[r²SCAN with HSE06 band edges] CaSi(BO₃)₂ [R3̄], Oᵢ: no. of unpaired electrons for defect charge +2 = 0.00, no. of unpaired electrons for defect charge +1 = 1, no. of unpaired electrons for defect charge 0 = 0.00, no. of unpaired electrons for defect charge -1 = 1, no. of unpaired electrons for defect charge -2 = 0.00
[r²SCAN+rVV10 with HSE06 band edges] C6H7N3O3 [P212121], N vacancy, site 4a at 0.19 0.93 0.87 (remark: Its formation energy is below zero at every Fermi level, so either the crystal takes up this defect in bulk, or a competing phase that would limit it isn't listed): no. of unpaired electrons for defect charge +1 = 0.00, no. of unpaired electrons for defect charge 0 = 1, no. of unpaired electrons for defect charge -1 = 0.00
[r²SCAN with HSE06 band edges] Bi4V2O11 [P-1], interstitial H: no. of unpaired electrons for defect charge +1 = 0.00, no. of unpaired electrons for defect charge 0 = 1
[r²SCAN with HSE06 band edges] CuScS₂ [P3m1], P_S, 1c site (2/3, 1/3, 0.14): no. of unpaired electrons for defect charge 0 = 1, no. of unpaired electrons for defect charge -1 = 0.00
[r²SCAN with HSE06 band edges] Ga₅As₃S₃ [Pmm2], N_S, 2h position, fractional coordinates 0.5, 0.34, 0.27 (remark: further charges may be stable): no. of unpaired electrons for defect charge 0 = 1, no. of unpaired electrons for defect charge -1 = 0.00
[r²SCAN with HSE06 band edges] α-Zn₂V₂O₇, F_O, 8f site at (0.22, 0.42, 0.11): no. of unpaired electrons for defect charge +1 = 0.00, no. of unpaired electrons for defect charge 0 = 1
[r²SCAN with HSE06 band edges] Bi2Al4O9 [Pbam], Mg on Al's site, site 4e at 0 0 0.26 (remark: further charges may be stable): no. of unpaired electrons for defect charge 0 = 1, no. of unpaired electrons for defect charge -1 = 0.00
[r²SCAN with HSE06 band edges] half-Heusler TbPtSb, V_Sb (remark: further charges may be stable): no. of unpaired electrons for defect charge +1 = 0.00, no. of unpaired electrons for defect charge 0 = 1
[r²SCAN+rVV10 with HSE06 band edges] BaZnSnS₄ [Fdd2], V_S, 16b (0.13, 0.46, 0.88) (remark: further charges may be stable): no. of unpaired electrons for defect charge +2 = 0.00, no. of unpaired electrons for defect charge +1 = 1, no. of unpaired electrons for defect charge 0 = 0.00
[r²SCAN with HSE06 band edges] CaAl2O(BO3)2 [R-3c], La on Ca's site: no. of unpaired electrons for defect charge +1 = 0.00, no. of unpaired electrons for defect charge 0 = 1, no. of unpaired electrons for defect charge -1 = 0.00
[r²SCAN with HSE06 band edges] alpha-Bi₂Ti₄O₁₁, V_Ti, 8f site at (0.15, 0.26, 0.02) (remark: further charges may be stable): no. of unpaired electrons for defect charge +2 = 0.00, no. of unpaired electrons for defect charge +1 = 1, no. of unpaired electrons for defect charge -4 = 0.00
[r²SCAN with HSE06 band edges] CdBeS₂ [Pna2₁], N_S, crystallographic site 4a located at 0.05, 0.6, 0.66: no. of unpaired electrons for defect charge +1 = 0.00, no. of unpaired electrons for defect charge 0 = 1, no. of unpaired electrons for defect charge -1 = 0.00
[r²SCAN+rVV10 with HSE06 band edges] In2AsP [P-4m2], interstitial P: no. of unpaired electrons for defect charge +1 = 0.00, no. of unpaired electrons for defect charge 0 = 1
[r²SCAN+rVV10 with HSE06 band edges] CdZnTe₂ [Cm], Cdᵢ: no. of unpaired electrons for defect charge +2 = 0.00, no. of unpaired electrons for defect charge +1 = 1, no. of unpaired electrons for defect charge 0 = 0.00
[r²SCAN with HSE06 band edges] γ-LiBO₂, C_O: no. of unpaired electrons for defect charge +4 = 0.00, no. of unpaired electrons for defect charge +2 = 0.00, no. of unpaired electrons for defect charge +1 = 1, no. of unpaired electrons for defect charge 0 = 0.00, no. of unpaired electrons for defect charge -1 = 1, no. of unpaired electrons for defect charge -2 = 0.00
[r²SCAN with HSE06 band edges] corundum-type Mg₄Ta₂O₉, Mgᵢ (remark: further charges may be stable): no. of unpaired electrons for defect charge +2 = 0.00, no. of unpaired electrons for defect charge +1 = 1
[r²SCAN with HSE06 band edges] luzonite Ga₃AlAs₄ [P4̄3m], Mn_Ga: no. of unpaired electrons for defect charge 0 = 4, no. of unpaired electrons for defect charge -1 = 5
[r²SCAN+rVV10 with HSE06 band edges] Ge2SiAs3 [C2/m], As vacancy, site 4i at 0.34 0 0.95: no. of unpaired electrons for defect charge 0 = 1, no. of unpaired electrons for defect charge -2 = 1
[r²SCAN with HSE06 band edges] RbC₄N₅ [P2₁/c], V_C, Wyckoff position 4e at (0.45, 0.74, 0.65): no. of unpaired electrons for defect charge +1 = 1, no. of unpaired electrons for defect charge 0 = 2, no. of unpaired electrons for defect charge -1 = 1
[r²SCAN with HSE06 band edges] MgNb2O6 [Pbcn], N on O's site, site 8d at 0.24 0.38 0.42 (remark: further charges may be stable): no. of unpaired electrons for defect charge +3 = 0.00, no. of unpaired electrons for defect charge +2 = 1, no. of unpaired electrons for defect charge 0 = 1, no. of unpaired electrons for defect charge -1 = 0.00
[r²SCAN with HSE06 band edges] Sr2YTaO6 [P21/c], Ta on Y's site (remark: further charges may be stable): no. of unpaired electrons for defect charge +2 = 0.00, no. of unpaired electrons for defect charge +1 = 1
[r²SCAN with HSE06 band edges] InAlN₂ [Pna2₁], Mg_In (remark: further charges may be stable): no. of unpaired electrons for defect charge 0 = 1, no. of unpaired electrons for defect charge -1 = 0.00
[r²SCAN with HSE06 band edges] Li₅ReO₆ [C2/m], Hᵢ (remark: further charges may be stable): no. of unpaired electrons for defect charge +1 = 0.00, no. of unpaired electrons for defect charge 0 = 1
[r²SCAN with HSE06 band edges] NaCuZrS₃ [Cmcm], V_Zr: no. of unpaired electrons for defect charge 0 = 0.00, no. of unpaired electrons for defect charge -2 = 0.00, no. of unpaired electrons for defect charge -3 = 1, no. of unpaired electrons for defect charge -4 = 0.00